Simulation summary

According to r²SCAN, cubic Ti₃Mn₂CuO (space group Fd-3m) has a magnetic moment per atom of 0.0 μ_B/atom.

At the r²SCAN level, tetragonal FePdAu₂ (space group P4/mmm) shows a magnetic moment per atom of 0.0 μ_B/atom.

According to r²SCAN, cubic BaB₈ (space group Im-3m) has an enthalpy of formation of -0.3 eV per atom.

According to r2SCAN+rVV10, orthorhombic CsTiF₅ (space group Pnma) has a calculated electronic band gap of 5.0 eV.